First-principles data

1. NiCo2Ge2 (#187): r2SCAN largest atomic moment 1.53 μB, magnetisation 0.00 T, size of the spin polarisation at Fermi level 0.0 %, lead of parallel spins over the best other order -71 meV per magnetic atom
2. ZnCo2MnO4 (Pmn21): r2SCAN+U+rVV10 gain of a spin spiral over the lowest collinear order 0.3 meV per magnetic atom
3. AlZn2CsS4 (#46): PBE net magnetic moment 0.00 μB/atom
4. TlPd3Na2 (#191): r2SCAN volume 21.7 Å³/atom